| Crystal | Space group | System | Functional | Remark | Result |
|---|---|---|---|---|---|
| antipolar Pbca ZrO<sub>2</sub> co-doped with 6.25% Y and 3.12% Ge on the cation sublattice and charge-compensated by 1.56% vacancies on the O sublattice | - | stress-free, one quasi-random Zr29Y2GeO63 cell | LDA | not checked against measurements | ΔE relative to the polar Pca2_1 phase -6.0 meV per formula unit |
| organosilica glass (SiCOH) with Si:CH3 = 3:2 (model composition Si<sub>27</sub>C<sub>18</sub>O<sub>45</sub>H<sub>54</sub>) | - | one CH4 molecule, at one cell's lowest site, centred 3.05 Å from the nearest atom of the undisturbed glass, closest contact H to H 2.53 Å, at rest | r2SCAN+rVV10 | the glass is a bond-switching model | 7th highest harmonic frequency from the guest-only partial Hessian 1310 1/cm; 8th highest harmonic frequency from the guest-only partial Hessian 1300 1/cm; 9th highest harmonic frequency from the guest-only partial Hessian 1300 1/cm; 10th highest harmonic frequency from the guest-only partial Hessian 170 1/cm; 11th highest harmonic frequency from the guest-only partial Hessian 150 1/cm; 12th highest harmonic frequency from the guest-only partial Hessian 140 1/cm |
| BeTa<sub>2</sub> | I4/mcm | - | PBEsol | not checked against measurements | total Fermi surface area, summed over both spins 28.9 Å⁻²; average Fermi velocity 4.08 ×10⁵ m/s; N(E<sub>F</sub>) 0.774 states/(eV atom) |
| a-InGaO (In:Ga = 3:1) | - | metal atom (of those within 4 Å) whose 1s level changes most at an O vacancy (charge +2) | HSE06 ΔSCF on r2SCAN geometries | not checked against measurements; a learned potential made the glass; without the cell's charged background, about 0.2 eV higher per unit of positive charge; some sites include a lasting rearrangement of the glass | ΔE<sub>B</sub>(Ga 2p) relative to the Ga average in the defect-free film (mean of 4 sites where the atom is Ga) 0.07 eV; minimum Ga 2p core-level shift (CLS) across 4 Ga sites, referenced to the mean Ga binding energy in the defect-free film -0.64 eV; highest Ga 2p core-level shift among 4 Ga sites, relative to the mean Ga 2p binding energy of the defect-free film 0.46 eV; ΔE<sub>B</sub>(In 3d) relative to the In average in the defect-free film (mean of 12 sites where the atom is In) 0.29 eV; minimum In 3d core-level shift (CLS) across 12 In sites, referenced to the mean In binding energy in the defect-free film -0.16 eV; highest In 3d core-level shift among 12 In sites, relative to the mean In 3d binding energy of the defect-free film 0.78 eV |